First-principles data

| compound | space group | functional | remark | highest zone-center phonon frequency [cm-1] |
|---|---|---|---|---|
| PdZnO2 | R-3m, No. 166 | PET-OMat-S (machine-learned potential) | without LO-TO splitting | 633 |
| VRuFeIn | F-43m, No. 216 | GGA-PBEsol | without LO-TO splitting | 243 |